Formula; Space group; Case; Method; Remark; Result
surface reaction SiCl₃CH₂CHCH₂_ads → CH₂CHCH₂_ads + SiCl₃_ads on NiSi₂(111), Si termination; -; -; optB88-vdW//rev-vdW-DF2; not checked against measurements; ΔE_rxn (species adsorbed separately) -0.40 eV
transition state of the gas-phase ligand exchange Ru(C2H5)Cp(CO)2 + AlCl3 → Ru(C2H5)Cl(CO)2 + AlCpCl2; -; singlet pathway, elementary step 1 of 2; ωB97X-D3(BJ); -; "Al–C separation for the bond created by the reaction 2.06 angstrom; Mayer bond order of the new Al–C bond made by the reaction 0.71"
a-Al₂O₃ with an OH site density of 7.2 sites/nm²; -; "bis(ethylcyclopentadienyl)ruthenium adsorbed on a full inhibitor layer of aniline (bound by aniline + OH* → C6H6N* + H2O; 4.5 per nm²), 1.11 nm² supercell"; rev-vdW-DF2//r2SCAN+rVV10; "not checked against measurements; one patch of a glass that a learned potential made; the slab has a lower form"; non-dissociative adsorption energy (negative if bound) -0.60 eV
Cl/Si(100)-(2×1) (1 Cl per dimer atom, then Cl → F at 5.1 nm⁻²); -; recoil ejection of SiF from the surface, entire SiF fragment knocked perpendicularly away from the surface, initially held by 3 Si–Si bonds with its Si atom 1.93 Å lower than the highest atom, lateral cell area 1.18 nm², 0 K; r²SCAN; this method missed its lab check on differences between elements' cohesive energies; energy cost of removing a neutral SiF group with both fragment and surface held rigid 6.31 eV
clean Mo(110) surface; -; "C atom (bonded to H and 2 C, and to Mo of the surface; C-C 1.43 to 1.45 Å, C-surface Mo 2.55 Å; one of 3 alike) of intact adsorbed benzene, coverage 0.89 × 10¹⁴ cm⁻²"; r2SCAN ΔSCF on r2SCAN+rVV10 geometries; not checked against measurements; "core-level C 1s binding-energy shift (relative to C bonded to H and 2 C in gaseous C6H6, after adding the adsorbate-free surface's work function) -1.14 eV; initial-state part of the C 1s shift (relative to C bonded to H and 2 C in gaseous C6H6, after adding the adsorbate-free surface's work function) 1.85 eV; final-state (screening) part of the C 1s shift (relative to C bonded to H and 2 C in gaseous C6H6, after adding the adsorbate-free surface's work function) -2.99 eV"
amorphous In-Ga-Zn oxide (In:Ga:Zn = 2:2:1); -; Zn atom (bonded to 4 O at 1.89 to 2.05 Å), defect-free, quenched sample 2; r2SCAN with semicore states; "such values missed their lab check; a learned potential made the glass"; zinc-67 quadrupolar coupling C_Q -18.2 MHz
an isolated pair of neutral C and K atoms; -; lowest electronic state found, the interaction energy over the bare nuclei's repulsion; scalar-relativistic r2SCAN; not checked against measurements; "Coulomb screening factor for atoms 0.1 Å apart 0.521; Coulomb screening factor for atoms 0.125 Å apart 0.459; Coulomb screening factor for atoms 0.15 Å apart 0.408; Coulomb screening factor for atoms 0.2 Å apart 0.327; Coulomb screening factor for atoms 0.25 Å apart 0.261; Coulomb screening factor for atoms 0.3 Å apart 0.209"
Pt-Hg compound PtHg₂; No. 123; r2SCAN-relaxed structure; PBEsol + Boltzmann transport with a constant mean free path; "the same calculation in r2SCAN missed its lab check; the lattice has imaginary phonons at 295 K in one or more functionals; the mean Hall coefficient's sign depends on the scattering that is assumed"; "ordinary RH at 295 K (H ∥ a, low-field limit, negative if electron-like) 0.732 ×10⁻¹⁰ m³/C; RH (ordinary, B → 0, B ∥ c, T = 295 K, negative if electron-like) 0.560 ×10⁻¹⁰ m³/C; directionally averaged low-field Hall coefficient R0 at T = 295 K 0.675 ×10⁻¹⁰ m³/C"
InGaZnO4; P2/m; vacancy of Ga next to a vacancy of O, Ga and Zn ordered in rows, charge 0, spin 1/2, on the O site with 2 Ga and 2 Zn at a mean 1.99 Å, about C1 symmetry, nucleus: O with 3 In at 2.10 to 2.11 Å, 3.1 Å from the atom with the most spin; HSE06; -; "¹⁷O A-tensor eigenvalue of smallest magnitude -1.11 MHz; ¹⁷O A-tensor eigenvalue of intermediate magnitude -1.32 MHz; largest-magnitude principal value of the ¹⁷O hyperfine tensor -15.0 MHz; core contribution to the ¹⁷O Fermi contact term 3.72 MHz"
the bcc Mo(110) / bcc W(110) junction; -; mean of 3 small samples, listed from the bottom up, strained by up to 0.3%, close-packed rows parallel, with about 25% of the atoms exchanged at random between the two interfacial planes; r2SCAN + Landauer transport; "this method missed its lab check on sharp joins of pure metals; the mixing is imposed, and needn't be stable"; AR 0.284 fΩ m²
H-covered pseudomorphic Si₀.₇₅Ge₀.₂₅(001)-2×1 with the in-plane lattice of Si, film strain −1.0%; -; reaction SiH2(g) + H* → SiH3* (insertion in a surface bond) at a surface Si atom, 2.36 nm² surface cell; r2SCAN+rVV10; "a structure isn't fully relaxed; one random arrangement of the alloy"; change in zero-point energy from the separated reactants to the product 0.15 eV
gas-phase dissociation TaCl5(SMe2)⁺ (in loosely held pieces) → TaCl4(SMe2) + Cl⁺; -; -; ωB97M-V//ωB97X-D3(BJ); "not checked against measurements; DFT may falsely share the charge between the ion's pieces"; dissociation energy at 0 K 7.54 eV
amorphous 1:2:1 indium-gallium-zinc oxide; -; "In atom (bonded to 5 O; 3.41 Å from the defect) at an O vacancy holding one H (charge +1; as H on metal; the missing O was bonded to 1 In and 2 Ga; nearest metals Ga at 1.9 Å, In at 2.0 Å, Ga at 2.9 Å, In at 3.1 Å and Zn at 3.3 Å)"; HSE06 on r2SCAN geometries; "such values missed their lab check, which had only other elements; a learned potential made the glass; includes a lasting rearrangement of the glass"; ¹¹⁵In NMR quadrupolar coupling parameter C_Q 182 MHz
Si-Si scission by OH⁻(aq) (Si model cluster: Si(OH)₃-SiH₃); -; no further explicit waters, etchant at 1 mol/L, associative path; ωB97M-V/SMD//B3LYP-D4; "this method missed its lab check; in ωB97M-V/SMD it lies below a neighboring minimum, so is no barrier from that side; with so few waters the separated reactants lie too high, so the etchant seems too reactive"; relative Gibbs energy of TS2 (Si-Si cleavage, 25 °C, separated reactants = 0) -41.9 kJ mol⁻¹
Ge-doped wurtzite GaN with Ge on 18.8% of cation sites and charge-compensating vacancies on 6.25% of cation sites; -; fully relaxed, single Ga₃₆Ge₉N₄₈ SQS; r2SCAN+rVV10; this method missed its lab check; "in-plane optical dielectric constant (perpendicular to c) 5.36; εzz^∞ (z ∥ c) 5.50"
2H-WSe₂; No. 194; Pb_W, chemical potentials referenced to the elemental phases; r2SCAN+rVV10 with HSE06 band edges; not checked against measurements; "defect formation energy E^f for a mid-gap Fermi level 5.08 eV; energetically most favorable charge state, Fermi level halfway between VBM and CBM -1 e"